{"compound": "CdMgO2", "space_group": "No. 15", "method": "PBEsol", "min. optical phonon freq. at Γ (imag. as negative) [cm-1]": -72.40}
{"compound": "Ga3AlAs3Bi", "space_group": "No. 160", "method": "HSE06", "volume [Å³/atom]": 25.0}
{"compound": "InCu4", "space_group": "No. 87", "method": "r2SCAN+D4", "volume [Å³/atom]": 13.2}
{"compound": "HgTl2SiSe4", "space_group": "No. 121", "method": "PET-OMat-S (machine-learned potential)", "volume [Å³/atom]": 28.8}
{"compound": "RhAlW2", "space_group": "No. 25", "method": "HSE06", "calculated band-gap energy [eV]": 0.00}
{"compound": "IrSc2Mg", "space_group": "No. 225", "method": "AM05+SOC", "volume [Å³/atom]": 18.1}
{"compound": "1T-hafnium disulphide", "space_group": "No. 164", "system": "at 1 GPa", "method": "rev-vdW-DF2", "min. optical phonon freq. at Γ (imag. as negative) [cm-1]": 151.9, "average κ_L at room temperature [W/m·K]": 13.24, "lattice contribution to the thermal conductivity normal to the c axis at room temperature [W/m·K]": 17.62, "c-axis lattice thermal conductivity at room temperature [W/m·K]": 4.480, "Tr(κ_L)/3 at room temperature with zero isotopic mass variance [W/m·K]": 13.35}
{"compound": "NiPtMoTa", "space_group": "No. 47", "method": "PBEsol", "min. optical phonon freq. at Γ (imag. as negative) [cm-1]": 125.1, "electron-phonon mass enhancement parameter λ": 0.359, "electron MFP at room temperature [nm]": 7.640}
{"compound": "Mg2SbN", "space_group": "No. 166", "method": "PET-OMat-S (machine-learned potential)", "Hill shear modulus [GPa]": 43.19, "E_VRH [GPa]": 106.3, "C11 [GPa]": 179.0, "C12 [GPa]": 94.67, "C13 [GPa]": -23.92, "C33 [GPa]": 165.2}
{"compound": "Hg4CdSe4Te", "space_group": "No. 8", "method": "MACE-MPA-0 (machine-learned potential)", "volume [Å³/atom]": 32.1}
{"compound": "AlTlCu2Se2S2", "space_group": "No. 1", "method": "LDA", "E_f [eV per atom]": -0.53}
{"compound": "GaAl2Zr", "space_group": "No. 139", "method": "HSEsol", "electronic DOS in a window of about ±0.2 eV centered on the Fermi energy [states/eV per atom]": 0.253, "mean magnitude of the group velocity on the Fermi surface [10⁵ m/s]": 8.115, "Hill shear modulus [GPa]": 92.33, "E_VRH [GPa]": 218.7, "C11 [GPa]": 207.0, "C12 [GPa]": 107.4}
{"compound": "Fe2Pd4CuPt", "space_group": "Cmmm", "system": "at 16 GPa", "method": "PBEsol+DMFT", "largest persistent d-electron local moment in the paramagnet [Bohr magnetons]": 2.917, "max. d-shell μ_inst [Bohr magnetons]": 3.037}
{"compound": "IrV", "space_group": "No. 123", "system": "on the lattice of VNi", "method": "PET-OMat-S (machine-learned potential)", "remark": "without LO-TO splitting", "highest-frequency Γ mode without LO–TO splitting [cm-1]": 344}
{"compound": "AuLa2CaBa", "space_group": "No. 123", "method": "PBEsol", "C33 [GPa]": 56.40, "C44 [GPa]": 11.96, "VRH Poisson's ratio": 0.309, "polycrystalline longitudinal sound velocity [km/s]": 3.069, "polycrystalline shear wave velocity [km/s]": 1.615, "Debye temperature from elastic constants [K]": 156.9}
{"compound": "Pb4GeTe5", "space_group": "I4/mmm", "method": "PBEsol", "B_0 [GPa]": 46}